PBEsol predicts that BaWS4 (I4_1/a, no. 88) has a mean high-frequency relative permittivity of 6.131 and a mean long-wavelength refractive index of 2.476.
HSE06 gives Y3SnAs4 (Pm-3m, no. 221) a computed energy band gap of 0.00 eV.
PBEsol predicts that Cd3HgTe4 (R3m, no. 160) has an atomic volume of 34.2 Å³ per atom.
r2SCAN predicts that In5P2As3 (Cm, no. 8) (at p = 6 GPa) has a lowest zone-centre optic mode frequency (negative when imaginary) of 44.32 cm^-1.
HISS gives NiVP2 (P6_3/mmc, no. 194) a computed energy band gap of 0.00 eV.
r2SCAN+rVV10 predicts that Mg5HgSe4Te2 (P3m1, no. 156) has a directionally averaged hole effective mass (harmonic mean) of 0.441 m₀.
optPBE-vdW predicts that K2MgGeO4 (I-4, no. 82) has a formation enthalpy of -2.23 eV/atom.
PBEsol predicts that CdMgSTe (Pmm2, no. 25) (-2.25% isotropic strain within the (100) plane) (remark: doubtful: it relaxed to a cell whose proportions differ from the given one's by over 8%) has a ΔE vs. the undeformed cell of 6.580 meV/atom and a mean in-plane stress (negative in compression) of -1.631 GPa.